monoclinic PbBiO2F [P2_1/m], (010) facet, film thickness 7.7 Å
functional: r2SCAN+rVV10
calculated band gap: 3.17 eV

tetragonal TaMoN [P4/nmm], zirconium dopant on a tantalum site, substituted fraction x = 1/8
functional: PBEsol
substitution energy: -1.23 eV

monoclinic RhIr2Te6 [C2/m]
functional: WC
remark: doubtful: it includes the strain energy of another functional's geometry
energy of formation: -0.36 eV/atom

tetragonal Y2Sb [I4/mmm]
functional: r2SCAN
lattice constant a: 4.446 Å
lattice constant c: 17.02 Å